Computed values

When gaseous Ru(O2CH)2 (name: bis(formato)ruthenium) is calculated with CCSD(T)//ωB97X-D3(BJ) (remark: not checked against measurements), the vertical ionization potential is 8.76 eV, the adiabatic IP is 8.57 eV and the vertical electron affinity EA_v is 1.39 eV.
When bis(ethylcyclopentadienyl)ruthenium adsorbed on a full inhibitor layer of butylphosphonic acid (bound by BuPO3H2 → PC4H10O3* + ½ H2; 5.4 per nm²) on pristine Cu(111) (1.48 nm² cell) is calculated with optB88-vdW//r2SCAN+rVV10 (remark: not checked against measurements), the molecular adsorption energy (negative if bound) is -0.81 eV.
When Cu on Hf's site in HfZrO4 (Pc) (polar orthorhombic phase, Hf and Zr in alternate (001) planes, charge -1, spin 1, about C1 symmetry, nucleus: Cu with 5 O at 1.93 to 2.09 Å, part of the defect and with the most spin) is calculated with r2SCAN on HSE06 geometries (remark: transition-metal guests' couplings missed their lab check; much of the isotropic part may be the PAW potential's error; the orbital term is left out, and may be large), the isotropic hyperfine coupling constant a_iso for ⁶³Cu is -235 MHz.
When anatase TiO2 with 2 Y for Ti and 2 interstitial Li in 8 formula units (lowest arrangement found, stress-free, space group P-1, the ideal anatase cell's axes a ≤ b) is calculated with DFT-LDA (remark: the same calculation in r2SCAN+rVV10 missed its lab check; the anatase cell is partly reconstructed), the soft-mode frequency (E ∥ a) is 93 cm^-1, the soft TO mode frequency for E ∥ b is 233 cm^-1, the soft TO mode frequency for E ∥ c is 145 cm^-1, the proportion of the ionic dielectric response along a arising from the soft phonon is 0.37, the proportion of the ionic dielectric response along b arising from the soft phonon is 0.32 and the ratio of the soft-mode dielectric strength to the ionic permittivity along c is 0.21.
When a Zn atom (neighbours O at 1.88, 1.92 and 2.05 Å; nearest metal Zn at 2.66 Å; 2.2 Å from the defect) at an O vacancy (charge +1; the missing O was bonded to 1 Ga and 2 Zn; nearest metals Ga at 1.9 Å, Zn at 2.2 Å, Zn at 2.3 Å, Zn at 3.3 Å and Zn at 3.4 Å) in amorphous Ga-Zn-O with Ga:Zn = 1:2 is calculated with HSE06 on r2SCAN geometries (remark: a learned potential made the glass; this form is never the stable one in HSE06), the local s spin magnetization inside the PAW sphere is 0.005 electrons, the p-orbital spin population in the atom's PAW sphere is 0.009 electrons and the d contribution to the atomic spin moment inside the PAW sphere is 0.006 electrons.
We ran scalar-relativistic r2SCAN on the isolated neutral Ga–Tc diatomic system (lowest electronic state found, spin-unrestricted) (remark: spin-contaminated, so the true ground state's may differ) and found that its difference between the numbers of majority- and minority-spin electrons at 2.2 Å is 4.
We ran optB88-vdW//rev-vdW-DF2 on the reaction CH3C(CH)CH2* → CH2C(CH)CH2* + H* on Al/Ir-terminated IrAl(110) (remark: the same calculation in rev-vdW-DF2 missed its lab check) and found that its barrier height from the adsorbed reactant to the transition state is 0.93 eV.
We ran HSE06 on r2SCAN geometries on a Zn atom (neighbours O at 1.95, 1.97, 1.98 and 2.03 Å; H at 1.74 Å; nearest metal Zn at 2.92 Å; 1.74 Å from the defect) at interstitial H (charge 0; as H on metal; nearest metals Zn at 1.7 Å, Zn at 1.8 Å, In at 3.0 Å, In at 3.1 Å and Zn at 3.2 Å) in amorphous In-Zn-O with In:Zn = 1:1 (remark: a learned potential made the glass; the structure isn't a minimum in HSE06; the isotropic part lacks core polarization; this form is never the stable one in HSE06) and found that its isotropic part of the ⁶⁷Zn hyperfine interaction is -64.3 MHz, its smallest-magnitude principal value of the ⁶⁷Zn hyperfine tensor is -49.8 MHz, its ⁶⁷Zn hyperfine principal value (intermediate in magnitude) is -63.3 MHz and its principal ⁶⁷Zn HFCC (largest in magnitude) is -79.9 MHz.
When Fe on the La site in hexagonal lanthana (P-3m1) (in its lowest form at each charge) is calculated with HSE (remark: the supercell may bias an open shell's anisotropy; not checked against measurements), the change in defect formation energy at -1.5% volumetric strain under hydrostatic deformation, charge state +1, Fermi level at the VBM is -22 meV, the change in defect formation energy at +1.5% volumetric strain under hydrostatic deformation, charge state +1, Fermi level at the VBM is 6 meV, the formation energy at +2% (001) biaxial strain relative to the unstrained crystal, charge state +1, Fermi level at the valence band maximum is 269 meV, the ΔE_form (-1% strain, uniaxial stress ∥ [100], q = +1, EF at VBM, most stable orientation) is -6 meV and the ΔE_form (+1% strain, uniaxial stress ∥ [100], q = +1, EF at VBM, most stable orientation) is 3 meV.
We ran CCSD(T)//ωB97X-D3(BJ) on the gas-phase dissociative electron attachment e⁻ + ScMe2(OH) → ScMe2⁻ + OH (remark: not checked against measurements; spin-contaminated) and found that its thermodynamic threshold energy at 0 K is 4.78 eV.
We ran r²SCAN on Ga_Ag at the unstable stacking fault along the 1/6[11-2] slip path on (111) in cubic Ag (silver) (Fm-3m) (remark: not checked against measurements) and found that its segregation energy at the site closest to the fault plane (negative = bound) is -0.017 eV and its change in fault energy per 1% of sites, estimated for a dilute random solid solution is -0.4 mJ/m².
We ran r²SCAN on a Zn atom (bonded to 4 O; 3.50 Å from the defect) at an O vacancy (charge +2; the missing O was bonded to 3 In and 1 Zn; nearest metals In at 2.1 Å, Zn at 2.2 Å, In at 2.4 Å, In at 2.9 Å and Ga at 3.0 Å) in amorphous InGaZnO4 (remark: not checked against measurements; a learned potential made the glass; without the cell's charged background, about 0.2 eV higher per unit of positive charge; with the core hole its sign may differ) and found that its initial-state ΔBE(Zn 1s) vs. the Zn mean in the defect-free film is 0.54 eV and its initial-state chemical shift of the Zn 1s XPS binding energy from the same atom's defect-free value is 0.14 eV.